First-principles data

- BaCaVF6 (space group P-31c): r²SCAN+U average atomic basin volume of barium from Bader analysis 26.6 Å^3, average atomic basin volume of calcium from Bader analysis 11.7 Å^3, average atomic basin volume of vanadium from Bader analysis 10.5 Å^3, average atomic basin volume of fluorine from Bader analysis 17.4 Å^3
- orthorhombic CuGaZrSe3 (space group Cmcm, #63): DFT-r2SCAN effective mass of electrons 0.64 mₑ
- vacancy-ordered double perovskite Cs2CrI6: r²SCAN+U+rVV10 atomic volume 40.2 A^3/atom
- trigonal ordered Sr0.5Ca0.5PtZn (space group P-3m1, #164): DFT-r2SCAN strontium 4d density of states at the Fermi energy per eV per strontium atom 0.33, calcium 3d density of states at the Fermi energy per eV per calcium atom 0.25, platinum 5d density of states at the Fermi energy per eV per platinum atom 0.15, zinc 3d density of states at the Fermi energy per eV per zinc atom 0.007
- rhombohedral Ba2Mg5Zn12 (space group R-3m, #166): DFT-r2SCAN imaginary dielectric function ε2 (interband only) at 0.5 eV 141, imaginary dielectric function ε2 (interband only) at 0.75 eV 91, imaginary dielectric function ε2 (interband only) at 1 eV 67, imaginary dielectric function ε2 (interband only) at 1.25 eV 47, imaginary dielectric function ε2 (interband only) at 1.5 eV 38, imaginary dielectric function ε2 (interband only) at 2 eV 20
- Cs2PbICl3 (space group I4mm): r²SCAN+rVV10 theoretical band gap Eg 2.86 eV
- trigonal Ca2LaSb2 (space group P-3m1, #164): r²SCAN+rVV10 ΔHf -1.17 eV per atom
- Ba2Pt6GaB (space group R-3m): DFT-r2SCAN nearest-neighbour bond length d(Pt–B) 2.16 Å, nearest-neighbour bond length d(Pt–Ga) 2.60 Å, nearest-neighbour bond length d(Ba–Pt) 3.22 Å